[PET-OMAD-S+D3(BJ) (machine-learned potential)] Hf1 S6 Sn2 (C2/m): energy of formation = -0.93 eV per atom
[DFT-PBE] θ-Al2Cu (I4/mcm), (100) surface, 9.1 Å film: mean distance to the nearest neighbour = 2.487 Å, distance between the film's outermost nuclei = 7.328 Å